Calculated properties

- Ge₄Te₃Se (R3̄m): PET-OMAD-S (machine-learned potential) (remark: doubtful: it includes the strain energy of another functional's geometry) energy of mixing from GeTe and GeSe in the R-3m structure 5.663 meV/atom